Calculated properties

| Compound | Symmetry | System | Theory | Remark | Result |
|---|---|---|---|---|---|
| LiYSe2 | R3m, No. 160 | - | DFT (PBEsol) | - | calculated lowest direct band-gap energy E_dir 2.190 eV |
| Ba4SnSiO8 | Pm | - | DD-PBE0 | - | calculated E_gap 6.14 eV |
| V4SiSnC2 | P-6m2, No. 187 | - | DFT (PBEsol) | - | formation energy per atom -0.52 eV atom⁻¹ |
| Ba2CuO3 | Immm | -1.5% biaxial strain in the (001) plane | DFT (r2SCAN) | - | volume 16.7 Å³ per atom |
| TiRu3 | Pm-3m | - | PET-OMat-S (machine-learned potential) | without LO-TO splitting | top zone-centre optical mode 223 cm^-1 |
| Mn2FeGe3 | Cmmm, No. 65 | - | HSE12 | - | total magnetic moment per atom 1.52 μB per atom |
| SrAlSiN3 | P21 | - | vdW-DF3-opt1 | - | calculated E_gap 3.35 eV |
| Y4Al3GaO12 | P-1, No. 2 | - | B3LYP | - | volume 10.6 Å³ per atom |
| FeIrRh3 | Cm | - | PBEsol+DMFT | not the ground state | maximum dynamically screened moment of a d shell in the paramagnetic state 2.351 μB; largest instantaneous d-electron local moment 2.701 μB |
| HfPtPd2 | P4/mmm, No. 123 | - | MS2 | doubtful: it includes the strain energy of another functional's geometry | formation energy per atom -0.96 eV atom⁻¹ |
| chalcopyrite CuAlSe2 | - | (100) biaxial strain, ε∥ = +2%, ε⊥ = 0 | DFT (PBEsol) | - | lowest zone-center optical phonon frequency (negative if imaginary) 65.09 cm^-1 |
| BaAl2Cd2 | I4/mmm | - | rev-vdW-DF2 | - | N(E) within ~0.2 eV of EF 0.433 states/eV per atom |